Calculated properties

bare Ni(111), ordered monolayer of the carboxylic acid C13H10O2 (R-COOH → RCOO* + ½ H2, R = biphenyl-4-yl) by optB88-vdW on rev-vdW-DF2 geometries (remark: this kind of calculation missed its lab check) → coverage Γ of lowest E per molecule (tested at 3.21, 3.85 and 4.81) 4.81 molecules/nm²
clean rutile SnO₂(110), ordered monolayer of the sulfonic acid C10H5F17O3S (R-SO3H → RSO3* + H*, R = 1H,1H,2H,2H-perfluorodecyl, H* on a surface anion) by optB88-vdW on rev-vdW-DF2 geometries (remark: this kind of calculation missed its lab check; sensitive to the slab's thickness) → coverage Γ of lowest E per molecule (tested at 1.86, 2.33 and 3.11) 2.33 molecules/nm²
bare rutile TiO2(110), ordered monolayer of the thiol C2H6S (R-SH → RS* + H*, R = ethyl, H* on a surface anion) by rev-vdW-DF2 (remark: this kind of calculation missed its lab check; sensitive to the slab's thickness; at one density or more, not every molecule is bonded to the surface; at one density or more, protons moved, so the layer isn't quite the equation's product) → coverage Γ of lowest E per molecule (tested at 2.61, 3.49 and 5.23) 2.61 molecules/nm²
unpassivated (010) face of β-Ga₂O₃, ordered monolayer of the alcohol C18H38O (R-OH → RO* + H*, R = octadecyl, H* on a surface anion) by optB88-vdW on rev-vdW-DF2 geometries (remark: this kind of calculation missed its lab check; at one density or more, includes a rearrangement of the surface) → coverage Γ of lowest E per molecule (tested at 1.46, 2.91 and 4.37) 1.46 molecules/nm²
adsorbate-free Ta(110) surface, ordered monolayer of the alkyne C10H18 (R-C≡CH → RCC* + ½ H2, R = octyl) by rev-vdW-DF2 (remark: this kind of calculation missed its lab check) → coverage Γ of lowest E per molecule (tested at 3.72, 4.35 and 5.21) 3.72 molecules/nm²
H-passivated Ge(111) surface with one H per top-layer Ge, ordered monolayer of the alkyne C8H6 (Ge-H* + R-C≡CH → Ge-CH=CHR*, R = phenyl) by optB88-vdW on rev-vdW-DF2 geometries (remark: this kind of calculation missed its lab check) → more stable of the coverages 3.61 and 4.81 by energy per molecule 4.81 molecules/nm²
H-passivated Si(110) surface with one H per top-layer Si, ordered monolayer of the alkyne C20H38 (Si-H* + R-C≡CH → Si-CH=CHR*, R = octadecyl) by BEEF-vdW on rev-vdW-DF2 geometries (remark: this kind of calculation missed its lab check) → more stable of the coverages 3.19 and 4.79 by energy per molecule 3.19 molecules/nm²
clean (101̄0) facet of AlN, ordered monolayer of the thiol C11H24OS (R-SH → RS* + H*, R = 11-hydroxyundecyl, H* on a surface anion) by r2SCAN+rVV10 on rev-vdW-DF2 geometries (remark: this kind of calculation missed its lab check) → coverage Γ of lowest E per molecule (tested at 2.59, 3.24 and 4.32) 4.32 molecules/nm²
clean wurtzite ZnO(101̄0) slab, ordered monolayer of the phosphonic acid C12H11O3P (R-PO(OH)2 → RPO3H* + H*, R = biphenyl-4-yl, H* on a surface anion) by rev-vdW-DF2 (remark: this kind of calculation missed its lab check; at one density or more, protons moved, so the layer isn't quite the equation's product) → coverage Γ of lowest E per molecule (tested at 2.39, 2.98 and 3.98) 2.98 molecules/nm²
fully OH-capped 4H-SiC(0001) surface, one OH per topmost Si, ordered monolayer of the silanetriol C12H12O3Si (O-H* + R-Si(OH)3 → O-Si(OH)2R* + H2O, R = biphenyl-4-yl) by rev-vdW-DF2 (remark: this kind of calculation missed its lab check; on the hexagonally stacked one of this polytype's two terraces; the silanes aren't cross-linked; at one density or more, a packing that reacted further is lower, so the layer may not last) → coverage Γ of lowest E per molecule (tested at 3.49, 4.07 and 4.88) 3.49 molecules/nm²
clean (100) facet of TiN, ordered monolayer of the sulfonic acid C18H38O3S (R-SO3H → RSO3* + ½ H2, R = octadecyl) by BEEF-vdW on rev-vdW-DF2 geometries (remark: this kind of calculation missed its lab check) → coverage Γ of lowest E per molecule (tested at 3.2, 3.74 and 4.48) 3.20 molecules/nm²
bare tetragonal SrTiO3(001), TiO2-ended, ordered monolayer of the phosphonic acid C18H39O3P (R-PO(OH)2 → RPO3H* + H*, R = octadecyl, H* on a surface anion) by optB88-vdW on rev-vdW-DF2 geometries (remark: this kind of calculation missed its lab check) → coverage Γ of lowest E per molecule (tested at 2.2, 3.3 and 4.95) 3.30 molecules/nm²
adsorbate-free Nb(110) surface, ordered monolayer of the phosphonic acid C6H7O3P (R-PO(OH)2 → RPO3H* + ½ H2, R = phenyl) by r2SCAN+rVV10 on rev-vdW-DF2 geometries (remark: this kind of calculation missed its lab check; at one density or more, a packing that reacted further is lower, so the layer may not last; at one density or more, a ring has leant over, and binds through its carbons; at one density or more, a proton has passed between the heads, so the equation gives their average form) → coverage Γ of lowest E per molecule (tested at 3.72, 4.34 and 5.21) 3.72 molecules/nm²
adsorbate-free Rh(111) surface, ordered monolayer of the carboxylic acid C12H22O2 (R-COOH → RCOO* + ½ H2, R = undec-10-enyl) by optB88-vdW on rev-vdW-DF2 geometries (remark: this kind of calculation missed its lab check) → coverage Γ of lowest E per molecule (tested at 4.02, 4.6 and 5.36) 4.60 molecules/nm²
adsorbate-free Ir(111) surface, ordered monolayer of the thiol C6H5F9S (R-SH → RS* + ½ H2, R = 1H,1H,2H,2H-perfluorohexyl) by rev-vdW-DF2 (remark: this kind of calculation missed its lab check) → coverage Γ of lowest E per molecule (tested at 2.24, 2.62 and 3.14) 2.62 molecules/nm²
clean (110) facet of RuO₂, ordered monolayer of the thiol C6H6S (R-SH → RS* + H*, R = phenyl, H* on a surface anion) by optB88-vdW on rev-vdW-DF2 geometries (remark: this kind of calculation missed its lab check; r2SCAN+rVV10's magnetism here may be an artefact; at one density or more, without spin, though the layer may be magnetic) → coverage Γ of lowest E per molecule (tested at 2.55, 3.4 and 5.1) 2.55 molecules/nm²